First-principles data

dissociation of adsorbed HCOOH into HCOO* and H* on Ru(0001) bearing 1.3 2,4-dimethylpentadienyl per nm², 1.59 nm² cell, dmpd: 2,4-dimethylpentadienyl
functional: rev-vdW-DF2
remark: this method missed its lab check on clean surfaces' barriers; the clean surface's cell may differ in width
transition-state destabilization relative to the clean surface, both energies referenced to the gas (positive = less stable): -0.11 eV

loss of one Br atom from adsorbed MoO2Br2 to the Mo(321) surface, leaving MoO2Br* and Br*, at a CH3 precoverage of 7.2 per nm², 1.11 nm² surface supercell
functional: RPBE//rev-vdW-DF2
remark: the layer rearranges into a higher form than its reference, and a lower one may exist; the search may have missed a lower arrangement of the layer; the clean surface's value is doubtful; further bonds break past the saddle
transition-state destabilization relative to the clean surface, both energies referenced to the gas (positive = less stable): 4.16 eV

surface reaction Rh(CH2CHCH2)(CO)2(ads) + O(ads) → Rh(CH2CHCH)(CO)2(ads) + OH(ads) on Rh(211) bearing 7.5 preadsorbed O per nm², 1.07 nm² surface supercell
functional: RPBE//rev-vdW-DF2
remark: the layer rearranges into a higher form than its reference, and a lower one may exist; it binds differently on the clean surface
transition-state destabilization relative to the clean surface, both energies referenced to the gas (positive = less stable): 2.65 eV

Si2Cl6* → SiCl2SiCl3* + Cl* step on IrSi(011) with Si termination, axes b < a < c, and 19.1 Ir per nm² preadsorbed, 1.57 nm² surface supercell
functional: rev-vdW-DF2
remark: this method missed its lab check on clean surfaces' barriers; the surface itself rearranges; the saddle is mainly another motion than the bond's breaking; it binds differently on the clean surface
transition-state destabilization relative to the clean surface, both energies referenced to the gas (positive = less stable): -0.85 eV

the reaction SiH2I2* → SiH2I* + I* on Si-terminated NiSi2(111) precovered with 6.1 I per nm², 1.15 nm² cell
functional: r2SCAN+rVV10//rev-vdW-DF2
remark: the same calculation in rev-vdW-DF2 missed its lab check on clean surfaces' barriers; it binds differently on the clean surface
transition-state destabilization relative to the clean surface, both energies referenced to the gas (positive = less stable): 0.36 eV

elementary reaction Al(C2H5)3* → Al(C2H5)2* + C2H5* on the Al-terminated (001) surface of θ-phase CuAl2 with iodine preadsorbed at 6.2 atoms/nm², 1.46 nm² surface supercell
functional: optB88-vdW//rev-vdW-DF2
remark: the same calculation in rev-vdW-DF2 missed its lab check on clean surfaces' barriers; it binds differently on the clean surface
transition-state destabilization relative to the clean surface, both energies referenced to the gas (positive = less stable): 1.51 eV

reaction of adsorbed Co(CH2CHCH2)(CO)3 with adsorbed hydrogen to form adsorbed Co(CO)3 and adsorbed CH3CHCH2 on Co/Si-terminated CoSi(100) carrying 15.4 preadsorbed H atoms per nm², 1.56 nm² surface supercell
functional: optB88-vdW//rev-vdW-DF2
remark: the same calculation in rev-vdW-DF2 missed its lab check on clean surfaces' barriers; the clean surface's value is doubtful; the barrier may be too low, as DFT didn't follow the whole path; only an estimate, as no saddle converged; the clean surface's cell may differ in width; further bonds break past the saddle; it binds differently on the clean surface
transition-state destabilization relative to the clean surface, both energies referenced to the gas (positive = less stable): 1.46 eV

the reaction CH3OH* → CH3O* + H* on Ir(211) precovered with 1.6 (EtCp) per nm², 1.82 nm² cell
functional: RPBE//rev-vdW-DF2
remark: the clean surface's cell may differ in width
transition-state destabilization relative to the clean surface, both energies referenced to the gas (positive = less stable): 0.05 eV

SiH3N(CH3)2(ads) → SiH2N(CH3)2(ads) + H(ads) on Mo3Si(110) (Si termination, O precoverage 16.3 nm⁻²), 1.35 nm² surface supercell
functional: r2SCAN+rVV10//rev-vdW-DF2
remark: the same calculation in rev-vdW-DF2 missed its lab check on clean surfaces' barriers; the surface itself rearranges; counts from the reactant's rearranged layer; the top may be too high, as its layer is in a higher form than the reactant's; the search may have missed a lower arrangement of the layer; may include a further rebuilding of the surface; it binds differently on the clean surface
transition-state destabilization relative to the clean surface, both energies referenced to the gas (positive = less stable): 1.26 eV

the reaction Si3H8* → SiH3SiH2SiH2* + H* on Si-terminated tetragonal WSi2(112) precovered with 6.4 Br per nm², 1.24 nm² cell
functional: r2SCAN+rVV10//rev-vdW-DF2
remark: the same calculation in rev-vdW-DF2 missed its lab check on clean surfaces' barriers; the layer has a lower arrangement that the search missed; the surface itself rearranges; the layer rearranges into a higher form than its reference, and a lower one may exist; the saddle is mainly another motion than the bond's breaking; it binds differently on the clean surface
transition-state destabilization relative to the clean surface, both energies referenced to the gas (positive = less stable): 0.89 eV

reaction AlH3(N(CH3)3)* → AlH2(N(CH3)3)* + H* on Al-terminated Al3Ti(110) precovered with 6.4 I per nm², 1.4 nm² surface supercell
functional: RPBE//rev-vdW-DF2
remark: the layer has a lower arrangement that the search missed; it binds differently on the clean surface
transition-state destabilization relative to the clean surface, both energies referenced to the gas (positive = less stable): 0.83 eV

the reaction Ni(iPr-amd)2* → Ni(CH3CH(CH3)NC(CH3)NC(CH3)CH3)(iPr-amd)* + H* on Al/Ni-terminated NiAl(110) precovered with 8.5 H per nm², 1.64 nm² cell, iPr-amd: N,N'-diisopropylacetamidinate
functional: rev-vdW-DF2
remark: this method missed its lab check on clean surfaces' barriers; the barrier may be far too high, as the path may not begin at the reactant's lowest pose; the surface itself rearranges; the clean surface was searched harder than the layer
transition-state destabilization relative to the clean surface, both energies referenced to the gas (positive = less stable): 0.14 eV

the reaction Co(Me-amd)2* → Co(CH3NC(CH2)NCH3)(Me-amd)* + H* on Si-terminated CoSi2(111) precovered with 8.1 Cl per nm², 1.49 nm² cell, Me-amd: N,N'-dimethylacetamidinate
functional: optB88-vdW//rev-vdW-DF2
remark: the same calculation in rev-vdW-DF2 missed its lab check on clean surfaces' barriers; the surface itself rearranges; the clean surface was searched harder than the layer; it binds differently on the clean surface
transition-state destabilization relative to the clean surface, both energies referenced to the gas (positive = less stable): 3.71 eV

reaction SiH3CH3* → CH3* + SiH3* on Ni-terminated δ-Ni2Si(100) (axes b < a < c) precovered with 2.9 CH2CHCH2 per nm², 1.05 nm² surface supercell
functional: optB88-vdW//rev-vdW-DF2
remark: the same calculation in rev-vdW-DF2 missed its lab check on clean surfaces' barriers; the barrier may be too high, as the path starts above the reactants' lowest state; the layer rearranges into a higher form than its reference, and a lower one may exist; an earlier saddle may be higher; the clean surface's value is doubtful
transition-state destabilization relative to the clean surface, both energies referenced to the gas (positive = less stable): 0.71 eV